Computed values

When the aluminum interstitial migrating along the Σ5 (210)[001] symmetric tilt boundary in a bicrystal of CsCl-type RuAl is calculated with RPBE (remark: not checked against measurements; the defect's lowest form includes an antisite, and might come apart), the segregation energy from the same defect in bulk RuAl (negative if bound) is -3.43 eV.